{"formula": "rhombohedral tetraaluminium tricarbide", "case": "(112̄0) facet, 5.0-Å-thick slab", "xc": "LDA", "mean distance to the nearest neighbour [Å]": 1.938, "distance between the film's outermost nuclei [Å]": 3.482, "shortest distance between two atoms [Å]": 1.909}
{"formula": "tetragonal FeMn", "sg": "P4/mmm, No. 123", "case": "(101) facet, 7.9-Å-thick slab", "xc": "PBEsol", "remark": "doubtful", "mean distance to the nearest neighbour [Å]": 2.316, "distance between the film's outermost nuclei [Å]": 5.838, "shortest distance between two atoms [Å]": 2.305}
{"formula": "tetragonal magnesium ditantalate", "sg": "P4₂/mnm, No. 136", "case": "(100) facet, 9.5-Å-thick slab", "xc": "PBEsol", "mean distance to the nearest neighbour [Å]": 1.921, "distance between the film's outermost nuclei [Å]": 9.208, "shortest distance between two atoms [Å]": 1.814}
{"formula": "monoclinic FeTeS", "sg": "P2₁/c, No. 14", "case": "(010) facet, 5.9-Å-thick slab", "xc": "PBE", "remark": "doubtful", "mean distance to the nearest neighbour [Å]": 2.272, "distance between the film's outermost nuclei [Å]": 4.882, "shortest distance between two atoms [Å]": 2.159}
{"formula": "Pt2Mo-type MoNi2", "sg": "Immm", "case": "(110) surface, 10.5 Å film", "xc": "PBEsol", "mean distance to the nearest neighbour [Å]": 2.512, "distance between the film's outermost nuclei [Å]": 8.319, "shortest distance between two atoms [Å]": 2.506}
{"formula": "rock-salt lanthanum monoantimonide", "case": "(001) facet, 16.4-Å-thick slab", "xc": "PBE", "mean distance to the nearest neighbour [Å]": 3.236, "distance between the film's outermost nuclei [Å]": 13.18, "shortest distance between two atoms [Å]": 3.181}
{"formula": "orthorhombic PdNiGeSi", "sg": "Pmn2₁, No. 31", "case": "(100) facet, 7.0-Å-thick slab", "xc": "PBE", "mean distance to the nearest neighbour [Å]": 2.339, "distance between the film's outermost nuclei [Å]": 5.154, "shortest distance between two atoms [Å]": 2.267}
{"formula": "monoclinic HfTa₂NbC₄", "sg": "C2/m, No. 12", "case": "(010) facet, 7.9-Å-thick slab", "xc": "r2SCAN", "mean distance to the nearest neighbour [Å]": 2.151, "distance between the film's outermost nuclei [Å]": 6.370, "shortest distance between two atoms [Å]": 2.071}
{"formula": "fcc cobalt metal", "case": "(111) facet, 6.1-Å-thick slab", "xc": "PBE", "mean distance to the nearest neighbour [Å]": 2.456, "distance between the film's outermost nuclei [Å]": 3.986, "shortest distance between two atoms [Å]": 2.456}
{"formula": "hexagonal KSn₂AsBr₂", "sg": "P6̄m2, No. 187", "case": "(112̄0) facet, 8.3-Å-thick slab", "xc": "r2SCAN", "mean distance to the nearest neighbour [Å]": 2.929, "distance between the film's outermost nuclei [Å]": 7.269, "shortest distance between two atoms [Å]": 2.779}
{"formula": "Mn₂PdNi", "case": "(110)-oriented slab, about 8 Å thick, orientation given in the ordered crystal's axes, with chromium in place of the outermost manganese", "xc": "PBEsol", "mean distance to the nearest neighbour [Å]": 2.476, "height between the outermost atoms [Å]": 6.209, "distance from a replaced site to the nearest atom of the rest of the film [Å]": 2.499}
{"formula": "monoclinic Sn₂S₃Se", "sg": "Cm, No. 8", "case": "2D sheet, 2 layers thick", "xc": "r²SCAN+D3(BJ)", "mean distance to the nearest neighbour [Å]": 2.592, "height between the outermost atoms [Å]": 9.131, "mean spacing of the layers [Å]": 6.058}
{"formula": "In2AlAs3", "sg": "P3m1", "case": "(11-20) surface, 6.4 Å film", "xc": "PBE", "mean distance to the nearest neighbour [Å]": 2.565, "distance between the film's outermost nuclei [Å]": 4.921, "shortest distance between two atoms [Å]": 2.448}
{"formula": "tetragonal CuIn₂PS₂", "sg": "I4̄m2, No. 119", "case": "(100) facet, 4.0-Å-thick slab", "xc": "PBEsol", "mean distance to the nearest neighbour [Å]": 2.362, "distance between the film's outermost nuclei [Å]": 4.350, "shortest distance between two atoms [Å]": 2.271}
{"formula": "rhombohedral gallium monosulfide", "sg": "R3̄m, No. 166", "case": "2D sheet, 1 layer thick", "xc": "PBE+D3(BJ)", "mean distance to the nearest neighbour [Å]": 2.346, "height between the outermost atoms [Å]": 4.630, "lattice constant a [Å]": 3.597}
{"formula": "Th2S3-type dititanium trioxide", "sg": "Pnma, No. 62", "case": "(001) facet, 16.4-Å-thick slab", "xc": "PBE", "mean distance to the nearest neighbour [Å]": 2.016, "distance between the film's outermost nuclei [Å]": 15.54, "shortest distance between two atoms [Å]": 1.849}
{"formula": "tetragonal DyFe₂Ge₂", "sg": "I4/mmm, No. 139", "case": "(100) facet, 4.0-Å-thick slab", "xc": "PBE", "mean distance to the nearest neighbour [Å]": 2.488, "distance between the film's outermost nuclei [Å]": 2.818, "shortest distance between two atoms [Å]": 2.406}
{"formula": "trigonal GeSiC", "sg": "P3m1, No. 156", "case": "(112̄0) facet, 4.9-Å-thick slab", "xc": "PBEsol", "mean distance to the nearest neighbour [Å]": 1.962, "distance between the film's outermost nuclei [Å]": 4.693, "shortest distance between two atoms [Å]": 1.814}
{"formula": "α-zirconium monosilicide", "sg": "Pnma, No. 62", "case": "(100) facet, 7.0-Å-thick slab", "xc": "PBE", "mean distance to the nearest neighbour [Å]": 2.568, "distance between the film's outermost nuclei [Å]": 5.406, "shortest distance between two atoms [Å]": 2.443}
{"formula": "orthorhombic TaNbSb₂", "sg": "Imm2, No. 44", "case": "(010) facet, 7.4-Å-thick slab", "xc": "PBEsol", "mean distance to the nearest neighbour [Å]": 2.750, "distance between the film's outermost nuclei [Å]": 6.043, "shortest distance between two atoms [Å]": 2.626}
{"formula": "CuPt-ordered GaAlAs₂", "case": "(112̄0) facet, 8.0-Å-thick slab", "xc": "LDA", "mean distance to the nearest neighbour [Å]": 2.421, "distance between the film's outermost nuclei [Å]": 6.492, "shortest distance between two atoms [Å]": 2.409}
{"formula": "α-bismuth triselenide", "case": "2D sheet, 2 layers thick", "xc": "PBE+D3(BJ)", "mean distance to the nearest neighbour [Å]": 2.900, "height between the outermost atoms [Å]": 16.55, "mean spacing of the layers [Å]": 9.528}
{"formula": "monoclinic chromic chloride", "case": "2D sheet, 1 layer thick", "xc": "rev-vdW-DF2", "mean distance to the nearest neighbour [Å]": 2.342, "height between the outermost atoms [Å]": 2.669, "lattice constant a [Å]": 5.952}
{"formula": "YSc2InN4", "sg": "I-4m2", "case": "(100) surface, 11.6 Å film", "xc": "PBEsol", "mean distance to the nearest neighbour [Å]": 2.216, "distance between the film's outermost nuclei [Å]": 9.393, "shortest distance between two atoms [Å]": 2.159}